optB88-vdW//rev-vdW-DF2 gives the reaction CH3OH* → CH3O* + H* on Mo(110) with 1.1 toluene per nm² preadsorbed (1.75 nm² of surface per periodic cell) (remark: the same calculation in rev-vdW-DF2 missed its lab check on clean surfaces' barriers; any barrier to entering the layer is left out) a transition-state level on the energy profile, with the gas-phase reactant as zero of -0.51 eV. RPBE//rev-vdW-DF2 predicts that the reaction Rh(hfac)(CO)2* → Rh(CF3C(O)CC(CF3)O)(CO)2* + H* on Rh(211) precovered with 1.1 hfac per nm² (1.78 nm² cell, hfac: hexafluoroacetylacetonate) (remark: a lower path, on which other bonds change too, may exist) has a transition-state level on the energy profile, with the gas-phase reactant as zero of 2.48 eV. rev-vdW-DF2 gives the reaction Ir(MeCp)(chd)* → Ir(MeCp)* + chd* on Ir(211) precovered with 1.6 (MeCp) per nm² (1.82 nm² cell, chd: 1,3-cyclohexadiene) (remark: this method missed its lab check on clean surfaces' barriers) a transition-state level on the energy profile, with the gas-phase reactant as zero of -1.86 eV. r²SCAN+rVV10//rev-vdW-DF2 gives the decomposition of MoCl5* to MoCl4* + Cl* over silicon-terminated tetragonal MoSi2(112) with preadsorbed iodine (5.6 atoms/nm²) (1.24 nm² of surface per periodic cell) (remark: the same calculation in rev-vdW-DF2 missed its lab check on clean surfaces' barriers; the surface itself rearranges; the layer rearranges into a higher form than its reference, and a lower one may exist; the search may have missed a lower arrangement of the layer; any barrier to entering the layer is left out) a transition-state level on the energy profile, with the gas-phase reactant as zero of -1.20 eV. r²SCAN+rVV10//rev-vdW-DF2 predicts that CH3CH(CH3)OH* dissociation to CH3CH(CH3)O* and H* on Ru(0001) with 1.9 preadsorbed methylcyclopentadienyl groups per nm² (1.59 nm² of surface per periodic cell) (remark: the same calculation in rev-vdW-DF2 missed its lab check on clean surfaces' barriers; any barrier to entering the layer is left out) has a transition-state level on the energy profile, with the gas-phase reactant as zero of -0.32 eV. rev-vdW-DF2 gives the splitting of surface-bound CoCl2 into surface-bound CoCl and Cl on the Co/Si-terminated (100) face of CoSi already carrying 6.8 CH3 adsorbates per square nanometer (1.17 nm² of surface per periodic cell) (remark: this method missed its lab check on clean surfaces' barriers; the barrier may be too high, as the path starts above the reactants' lowest state; the layer rearranges into a higher form than its reference, and a lower one may exist) a transition-state level on the energy profile, with the gas-phase reactant as zero of -1.98 eV and a ΔETS relative to the clean surface (gas-phase reference for both) of 1.35 eV. RPBE//rev-vdW-DF2 gives the Si2Cl6* → 2 SiCl3* step on the Si-terminated CoSi2(111) surface at a precoverage of 1.8 PF3 per nm² (1.12 nm² of surface per periodic cell) (remark: a lower path, on which other bonds change too, may exist; only an estimate, as no saddle converged) a transition-state level on the energy profile, with the gas-phase reactant as zero of 3.60 eV. optB88-vdW//rev-vdW-DF2 gives I transfer to the surface (SiH2I2* → SiH2I* + I*) on the Si-terminated NiSi2(111) slab with a preadsorbed Cl layer of 8.7 atoms nm⁻² (1.15 nm² of surface per periodic cell) (remark: the same calculation in rev-vdW-DF2 missed its lab check on clean surfaces' barriers; the barrier may be too high, as the path starts above the reactants' lowest state; the surface itself rearranges; the layer rearranges into a higher form than its reference, and a lower one may exist) a transition-state level on the energy profile, with the gas-phase reactant as zero of 2.01 eV. RPBE//rev-vdW-DF2 gives the reaction HF* → F* + H* on Ru/Si-terminated CsCl-type RuSi(110) precovered with 14.4 F per nm² (0.97 nm² of surface per periodic cell) (remark: the layer has a lower arrangement that the search missed; the surface itself rearranges; counts from the reactant's rearranged layer; the search may have missed a lower arrangement of the layer; may include a further rebuilding of the surface; the layer is metastable) a transition-state level on the energy profile, with the gas-phase reactant as zero of 1.82 eV. rev-vdW-DF2 predicts that the reaction AlCl3* → AlCl2* + Cl* on Al-terminated RuAl(100) precovered with 2.5 Me-amd per nm² (1.61 nm² cell, Me-amd: N,N'-dimethylacetamidinate) (remark: this method missed its lab check on clean surfaces' barriers; the barrier may be too high, as the path starts above the reactants' lowest state; the saddle has no imaginary mode on a rigid slab) has a transition-state level on the energy profile, with the gas-phase reactant as zero of -1.89 eV. rev-vdW-DF2 gives the surface step SiI3N(C(CH3)(NCH(CH3)2))(CH(CH3)2)* → I* + SiI2N(C(CH3)(NCH(CH3)2))(CH(CH3)2)* on Ni/Si-terminated NiSi (010) (cell setting b < a < c) (remark: this method missed its lab check; the surface itself rearranges) a transition-state level on the energy profile, with the gas-phase reactant as zero of -0.72 eV. RPBE//rev-vdW-DF2 predicts that the reaction SiF4* → SiF3* + F* on Pt(111) has a transition-state level on the energy profile, with the gas-phase reactant as zero of 1.67 eV. r²SCAN+rVV10//rev-vdW-DF2 predicts that the reaction WOCl4* → WCl4* + O* on Si-terminated tetragonal WSi2(112) precovered with 4.8 CH3 per nm² (1.24 nm² cell) (remark: the same calculation in rev-vdW-DF2 missed its lab check on clean surfaces' barriers) has a transition-state level on the energy profile, with the gas-phase reactant as zero of 0.18 eV. r²SCAN+rVV10//rev-vdW-DF2 gives the step in which adsorbed Cu(dmap)2 gives adsorbed Cu(CH3N(CH3)CH2C(CH3)O)(dmap) and adsorbed H on Al-terminated θ-CuAl2(001) precovered by 2.7 CH3CH(CH2)CH3 per square nanometre (1.83 nm² cell, dmap: 1-dimethylamino-2-propoxide) (remark: the same calculation in rev-vdW-DF2 missed its lab check on clean surfaces' barriers; the surface itself rearranges; the search may have missed a lower arrangement of the layer; any barrier to entering the layer is left out) a transition-state level on the energy profile, with the gas-phase reactant as zero of -3.03 eV. rev-vdW-DF2 predicts that the elementary step Rh(CH2CHCH2)(CO)2* → Rh(CH2CHCH)(CO)2* + H* on the I-precovered (7.6 per nm²) Si-terminated RhSi(011) surface of MnP type, axes b < a < c (1.58 nm² of surface per periodic cell) (remark: this method missed its lab check on clean surfaces' barriers; the layer rearranges into a higher form than its reference, and a lower one may exist; only an estimate, as no saddle converged) has a transition-state level on the energy profile, with the gas-phase reactant as zero of 2.10 eV. optB88-vdW//rev-vdW-DF2 gives the reaction Ni(CH2CHCH2)(Cp)* → Ni(CH2CHCH2)* + (Cp)* on Ni-terminated δ-Ni2Si(100) (axes b < a < c) precovered with 1.9 CH2CHCH2 per nm² (1.05 nm² cell) (remark: the same calculation in rev-vdW-DF2 missed its lab check on clean surfaces' barriers; the layer rearranges into a higher form than its reference, and a lower one may exist) a transition-state level on the energy profile, with the gas-phase reactant as zero of -1.78 eV.